First-principles data

[r2SCAN+rVV10] AlPtSe4 (P2/m): minimum platinum–selenium bond distance d_min = 2.49 angstrom, minimum aluminum–selenium bond distance d_min = 2.51 angstrom
[r2SCAN] hafnium diphosphide (HfP2) (Pnma): shortest P–P distance = 2.35 angstrom, minimum hafnium–phosphorus bond distance d_min = 2.68 angstrom
[r2SCAN+rVV10] diboron trisulfide (B2S3) (R-3c): minimum boron–sulfur bond distance d_min = 1.82 angstrom
[r2SCAN+rVV10] Cd2HgMgSe4 (I-42m): minimum magnesium–selenium bond distance d_min = 2.56 angstrom, minimum cadmium–selenium bond distance d_min = 2.64 angstrom, minimum mercury–selenium bond distance d_min = 2.67 angstrom
[r2SCAN] Pd2NdO4 (I41/a): minimum palladium–oxygen bond distance d_min = 2.00 angstrom, minimum neodymium–oxygen bond distance d_min = 2.43 angstrom
[r2SCAN+rVV10] IrLa2 (P-3m1): minimum lanthanum–iridium bond distance d_min = 2.86 angstrom
[r2SCAN] Sc2BaSi3O10 (P21/m): minimum silicon–oxygen bond distance d_min = 1.60 angstrom, minimum scandium–oxygen bond distance d_min = 2.05 angstrom, minimum barium–oxygen bond distance d_min = 2.70 angstrom
[r2SCAN] Zr4CN3 (Pm-3m): minimum zirconium–carbon bond distance d_min = 2.31 angstrom, minimum zirconium–nitrogen bond distance d_min = 2.31 angstrom